Computed values

Q: What does r²SCAN+rVV10 give for Zn3MgS4 (P-43m)?
A: The elongation of the equilibrium crystal shape is 1, the flatness of the minimum-surface-energy crystal shape is 1, the fraction of the Wulff shape covered by the predominant {hkl} family is 97 %, the area-averaged γ of the equilibrium crystal shape (ECS) is 0.71 J m-2, the formation energy ΔEf for a 5 nm crystallite is -1.010 eV per atom and the sphericity of the Wulff shape is 0.914.

Q: What does r²SCAN+rVV10 give for Y2CuGe (Amm2)?
A: The elongation of the equilibrium crystal shape is 1, the flatness of the minimum-surface-energy crystal shape is 1.205, the fraction of the Wulff shape covered by the predominant {hkl} family is 57 %, the area-averaged γ of the equilibrium crystal shape (ECS) is 1.23 J m-2, the formation energy ΔEf for a 5 nm crystallite is -0.433 eV per atom and the sphericity of the Wulff shape is 0.89.